Computed values

Formula	Space group	System	measured	Theory	Remark	Result
cadmium(II) selenide (CdSe)	F4̄3m	at the lattice parameters of CdS	unstrained CdSe (sphalerite, F-43m): band gap = 1.7 eV (300 K, direct)	optB88-vdW	-	theoretical direct band gap 0.902 eV
cubic perovskite lead hafnium oxide	-	at 6 GPa	-	PBEsol	-	effective mass of electrons 0.26 m₀
NbMoO₄	I4̄m2	-	-	PBE	-	volume per atom 13 Å3/atom
rhombohedral barium titanium oxide	R3m	(0001) in-plane biaxial strain of -1.5%	unstrained BaTiO3 (tetragonal, P4mm): smallest direct gap = 3.05 eV (single crystal, 298 K, from k^2 extrapolation, optical absorption edge)	PW91	-	theoretical direct band gap 2.820 eV
ZrSnO4	Cmmm	-	-	PBEsol	-	volume per atom 12 Å3/atom
CuPbP₂	I4̄2d	-	-	PET-OMat-S (machine-learned potential)	-	volume per atom 23 Å3/atom
CuHFCl	R3m	(0001) in-plane biaxial strain of +2%	-	LDA	doubtful	directional harmonic mean hole mass ⟨1/mh*⟩⁻¹ 0.799 m₀
Sn₂GeSi	P4̄m2	-	-	r2SCAN	without LO-TO splitting	maximum zone-center phonon frequency (no LO-TO splitting) 341 cm-1
Nb3WO8	Immm	-	-	PBEsol	-	a 5.660 Å; cell length b 6.967 Å; unit-cell parameter c 6.990 Å; crystal density 7.116 g/cm^3; mean NN distance 1.998 Å; d_min(Nb–first shell) 1.995 Å
GeSi₁₅	Amm2	(010) in-plane biaxial strain of +0.5%	-	PBEsol	doubtful	effective mass of electrons 0.26 m₀
Ge₃SiO₈	C2	(010) in-plane biaxial strain of +1.6%	-	PBE	-	first-shell Si bond distance (max.) 1.637 Å; perpendicular strain ε⊥ along the (010) normal -0.769 %
B3 aluminium arsenide	-	(001) in-plane biaxial strain of -3%	-	GFN1-xTB (tight binding)	-	E_strain 10.40 meV atom⁻¹; mean in-plane stress σ∥ (positive = tensile) -2.702 GPa
Ge₅SiN₈	Pm	at 20 GPa	-	PBE	doubtful	directional harmonic mean hole mass ⟨1/mh*⟩⁻¹ 2.126 m₀
NbP	P-6m2	-1.5% biaxial strain in the (0001) plane	-	PBE	-	volume per atom 16 Å3/atom
InGa₃Sb₄	P4̄m2	-	-	PET-OMat-S+D3(BJ) (machine-learned potential)	-	elastic modulus C44 33.74 GPa; νH 0.276; empirically estimated Vickers hardness 3.810 GPa; longitudinal acoustic velocity (polycrystalline average) 3.831 km/s; polycrystalline transverse sound velocity 2.131 km/s; ΘD (elastic) 226.7 K
WMoSe₄	-	sheet	-	HSEsol	-	ionisation energy 5.7 eV